{"formula": "Ba1 Ga2 Ge1 Te5", "sg": "Pc, No. 7", "xc": "r2SCAN", "E_f [eV atom⁻¹]": -0.57}
{"formula": "Cu7O3", "sg": "Pmmm", "xc": "r2SCAN", "E_f [eV atom⁻¹]": -0.43}
{"formula": "Mg5 Ni2 O8 Ru1", "sg": "I4/mmm, No. 139", "xc": "r2SCAN", "E_f [eV atom⁻¹]": -2.17}
{"formula": "Cu4 Ni5 V6", "sg": "P4₂/mnm, No. 136", "xc": "r2SCAN", "E_f [eV atom⁻¹]": -0.02}
{"formula": "Ge1 H2 Si1", "sg": "P3̄m1, No. 164", "xc": "HSE06", "E_f [eV atom⁻¹]": 0.06}
{"formula": "Co1 Ir1 Pt2 Te6", "sg": "P3̄m1, No. 164", "xc": "r2SCAN+rVV10", "E_f [eV atom⁻¹]": -0.33}
{"formula": "In3 O3 Sc1", "sg": "P3̄1m, No. 162", "xc": "r2SCAN", "E_f [eV atom⁻¹]": -1.79}
{"formula": "Ba1 Ca1 Si1", "sg": "P4/nmm, No. 129", "xc": "r2SCAN", "E_f [eV atom⁻¹]": -0.54}
{"formula": "S2 Se5 Sr8", "sg": "I4/mmm, No. 139", "xc": "r2SCANh", "E_f [eV atom⁻¹]": -2.24}
{"formula": "titanium(IV) carbonate (Ti(CO₃)₂)", "sg": "P6₃/mmc, No. 194", "xc": "r2SCAN+rVV10", "E_f [eV atom⁻¹]": -1.84}
{"formula": "Cr1 Fe1 O3", "sg": "R3c, No. 161", "xc": "r2SCAN+U", "E_f [eV atom⁻¹]": -2.03}
{"formula": "Ga1 In1 Ni1 O4", "sg": "C2/c, No. 15", "xc": "r2SCAN+U", "E_f [eV atom⁻¹]": -1.82}